First-principles data

| Formula | Symmetry | Case | Method | Remark | Isotropic ¹⁹⁷Au hyperfine coupling a [MHz] | Axial ¹⁹⁷Au hyperfine coupling b (A∥ = a + 2b) [MHz] |
|---|---|---|---|---|---|---|
| 4H-silicon carbide | P6_3mc, no. 186 | Au substituting for Si, 4H polytype, charge +1, spin 1, on the hexagonal site of Si, about Cs symmetry, nucleus: Au with 4 C at 2.09 to 2.14 Å, part of the defect, 2.14 Å from the atom with the most spin | HSE06 hybrid DFT | transition-metal guests' couplings missed their lab check; the ground state is unsure; the orbital term is left out, and may be large | -78.6 | -10.3 |